According to r2SCAN on r2SCAN+rVV10 geometries, the reaction Si-C + H2 → Si-H + H-C of one molecule with one Si-C bond in hydrogenated amorphous silicon carbonitride (a-SiCN:H, 21 at.% H, Si$_{46}$N$_{32}$C$_{26}$H$_{28}$ cell) (minimum from a search over such bonds) (remark: barely checked against measurements; the glass is a bond-switching model; this glass's gap and easiest reactions may be those of defects; probably about 0.2 eV too low, to judge by coupled cluster on molecules) has a transition-state energy (relative to the free gas and the empty glass) of 1.47 eV.

According to r2SCAN on r2SCAN+rVV10 geometries, the reaction Ge-S + NH3 → Ge-NH2 + H-S of one molecule with one Ge-S bond in amorphous phase of GeS$_2$ (for one representative 2.22 Å Ge–S bond, attacked Ge coordinated by 4 S, leaving S by 2 Ge, Ge–S–Ge angle 100°) (remark: barely checked against measurements; a learned potential made the glass; other bonds change too; probably about 0.2 eV too low, to judge by coupled cluster on molecules; the highest of 2 saddles) has a transition-state energy (relative to the free gas and the empty glass) of 1.35 eV.

According to PBE0-D3(BJ) on r2SCAN+rVV10 geometries, the reaction Ca-O + HF → Ca-F + H-O of one molecule with one Ca-O bond in amorphous CaMgSi2O6 (mean over 2 typical bonds) (remark: barely checked against measurements; a learned potential made the glass; probably about 0.2 eV too low, to judge by coupled cluster on molecules; the search is unsure in glasses with a metal; many such bonds gave no path; the molecule may have easier ways to react; at some sites the attacked bond doesn't fully break) has a transition-state energy (relative to the free gas and the empty glass) of 0.28 eV.

According to RPBE//r2SCAN+rVV10, the etch step *SnF2 + HCl(g) → *SnF2-Cl + H (on 1 O) (HCl splitting its H-Cl bond) on fluorine-terminated rutile SnO$_2$(110), terminal F 4.7 nm⁻², bridging F 4.7 nm⁻² (one Sn whose initial neighbour distances are O 2.02, O 2.02, O 2.03, O 2.03, F 2.08, F 2.08 Å, in a 1.29 nm² cell) (remark: not checked against measurements; sensitive to the slab's thickness) has a transition-state energy (relative to the separated reactants) of 1.82 eV and a reverse barrier of 0.02 eV.

According to HSE06-D3(BJ)//r2SCAN+rVV10 with a CCSD(T) cluster correction, the etch step (*O)2(*S)SiF + HF(g) + NH3(g) → (*O)2SiF2 + *SH + NH3(g) (HF breaking the Si-S back bond, with NH3 as the proton's relay; S in place of one of the site's O neighbours) on α-cristobalite SiO$_2$ cut along the (101) plane and hydroxylated to 4.9 Q³ Si–OH groups per nm² (1.63 nm² surface cell) (remark: r2SCAN+rVV10 missed its lab check on barriers) has a transition-state energy (relative to the separated reactants) of -0.33 eV and a reverse barrier (from the adsorbed products) of 0.51 eV.

According to r2SCAN on r2SCAN+rVV10 geometries, the reaction B-N + CH3OH → B-OCH3 + H-N of one molecule with one B-N bond in amorphous SiBCN with 8% H (modelled as Si28B24N54C8H10) (at one 1.45 Å bond picked for a low transition state, with the attacked B bonded to 3 N, and the leaving N to 1 H and 2 B at angles of 104° and 118° to the bond) (remark: barely checked against measurements; the glass is a bond-switching model; this glass's gap and easiest reactions may be those of defects; probably about 0.2 eV too low, to judge by coupled cluster on molecules; the attacked bond doesn't fully break) has a transition-state energy (relative to the free gas and the empty glass) of -0.24 eV.

According to PBE0-D3(BJ) on r2SCAN+rVV10 geometries, the reaction Ta-N + NH3 → Ta-NH2 + H-N of one molecule with one Ta-N bond in amorphous phase of Ta$_3$N$_5$ (mean of representative bonds, n = 2) (remark: barely checked against measurements; a learned potential made the glass; probably about 0.2 eV too low, to judge by coupled cluster on molecules; the search is unsure in glasses with a metal; the molecule may have easier ways to react; at some sites the attacked bond doesn't fully break) has a transition-state energy (relative to the free gas and the empty glass) of 2.39 eV.

According to PBE0-D3(BJ) on r2SCAN+rVV10 geometries, the reaction Mg-O + NH3 → Mg-NH2 + H-O of one molecule with one Mg-O bond in amorphous MgSiO3 (at one 2.19 Å bond picked as typical, with the attacked Mg bonded to 6 O, and the leaving O to 1 Si and 3 Mg at angles of 90°, 90° and 99° to the bond) (remark: barely checked against measurements; a learned potential made the glass; other bonds change too; probably about 0.2 eV too low, to judge by coupled cluster on molecules; the search is unsure in glasses with a metal; leaves out any barrier to the bond's final parting; a higher saddle may lie on the way) has a transition-state energy (relative to the free gas and the empty glass) of 1.92 eV.

At the r2SCAN on r2SCAN+rVV10 geometries level, the reaction In-O + H2 → In-H + H-O of one molecule with one In-O bond in amorphous phase of InGaZnO$_4$ (one typical site: 2.19 Å bond, attacked In with 6 O neighbors, leaving O with 4 In neighbors, angles to the bond 108°, 112° and 139°) (remark: barely checked against measurements; a learned potential made the glass; other bonds change too; probably about 0.2 eV too low, to judge by coupled cluster on molecules; the search is unsure in glasses with a metal; reducing the cations instead may be far more favourable) shows a transition-state energy (relative to the free gas and the empty glass) of 1.76 eV and an activation barrier (from the molecule's lowest state beside the bond) of 0.96 eV.

At the r2SCAN on r2SCAN+rVV10 geometries level, the reaction B-O + H2S → B-SH + H-O of one molecule with one B-O bond in Si$_{28}$B$_6$P$_4$O$_{75}$ model of BPSG with three B and two P for every 14 Si (single site picked for low TS energy, d(B–O) = 1.37 Å, attacked B coordination 3 O, leaving O coordination 1 B + 1 Si, ∠B–O–Si = 118°) (remark: barely checked against measurements; the glass is a bond-switching model; probably about 0.2 eV too low, to judge by coupled cluster on molecules; the attacked bond doesn't fully break; a higher saddle may lie on the way) shows a transition-state energy (relative to the free gas and the empty glass) of 1.32 eV and an activation barrier (from the molecule's lowest state beside the bond) of 1.50 eV.

At the HSE06-D3(BJ)//r2SCAN+rVV10 with a ωB97M-V cluster correction level, the etch step (*Si)SiF3 + Br(g) → *Si• + SiBrF3(g) (Br• breaking the last Si-Si back bond; once the site has reacted with 2 F2) on Si(100)-(2×1) passivated with one F per dimer atom (two per dimer) (1.18 nm² surface cell) (remark: r2SCAN+rVV10 missed its lab check on barriers; a barrierless path may exist; its electronic state is in doubt; semilocal DFT tends to lower or remove radicals' barriers; without the halogen atom's spin-orbit coupling) shows a transition-state energy (relative to the separated reactants) of 0.45 eV.

According to r2SCAN+rVV10, the reaction Si-N + HCl → Si-Cl + H-N of one molecule with one Si-N bond in Si-rich hydrogenated amorphous silicon nitride (a-SiN:H, 13 at.% H, Si$_{52}$N$_{56}$H$_{16}$ supercell) (at one 1.76 Å bond picked for a low product, with the attacked Si bonded to 1 H, 2 N and 1 Si, and the leaving N to 3 Si at angles of 119° and 125° to the bond) (remark: barely checked against measurements; the glass is a bond-switching model; probably about 0.2 eV too low, to judge by coupled cluster on molecules; the highest of 2 saddles; leaves out any barrier to the bond's final parting; a higher saddle may lie on the way) has a transition-state energy (relative to the free gas and the empty glass) of 0.57 eV and an activation barrier (from the molecule's lowest state beside the bond) of 0.95 eV.

At the r2SCAN on r2SCAN+rVV10 geometries level, the reaction Al-N + H2 → Al-H + H-N of one molecule with one Al-N bond in amorphous phase of Al$_3$O$_3$N (at a 1.85 Å scissile bond chosen as representative, where the attacked aluminum has 2 O and 2 N ligands and the leaving nitrogen binds 4 Al, its other bonds at 85°, 107° and 125° to this one) (remark: barely checked against measurements; a learned potential made the glass; other bonds change too; probably about 0.2 eV too low, to judge by coupled cluster on molecules; the search is unsure in glasses with a metal; the attacked bond doesn't fully break) shows a transition-state energy (relative to the free gas and the empty glass) of 2.75 eV.

At the r2SCAN on r2SCAN+rVV10 geometries level, the reaction W-O + HF → W-F + H-O of one molecule with one W-O bond in amorphous phase of WO$_3$ (for one representative 1.94 Å W–O bond, attacked W coordinated by 6 O, leaving O by 2 W, W–O–W angle 121°) (remark: barely checked against measurements; a learned potential made the glass; its cells are open ones, with large voids; probably about 0.2 eV too low, to judge by coupled cluster on molecules; the search is unsure in glasses with a metal; the attacked bond doesn't fully break) shows a transition-state energy (relative to the free gas and the empty glass) of 0.74 eV and an activation barrier (from the molecule's lowest state beside the bond) of 0.98 eV.

According to HSE06-D3(BJ)//r2SCAN+rVV10, the reaction N-SiH(NMe2)2* + NH2 → N-SiH(NH2)(NMe2)* + NMe2 (ligand's substitution by a radical; following N-H* + SiH(NMe2)3 → N-SiH(NMe2)2* + HNMe2; the grafted Si is bonded to one NH of the surface) on β-Si3N4(0001) with 6.0 NH2 and 6.0 NH per nm² (1.50 nm² cell) (remark: not checked against measurements; a barrierless path may exist) has a transition-state energy (relative to the separated reactants) of 0.03 eV and a reverse barrier (from the adsorbed products) of 1.02 eV.

According to rev-vdW-DF2 on r2SCAN+rVV10 geometries, the reaction Si-O + HCl → Si-Cl + H-O of one molecule with one Si-O bond in amorphous SiOₓ with x = 1.5 (modelled as Si44O66) (lowest found in a search over such bonds) (remark: barely checked against measurements; the glass is a bond-switching model; probably about 0.2 eV too low, to judge by coupled cluster on molecules) has a transition-state energy (relative to the free gas and the empty glass) of 0.21 eV.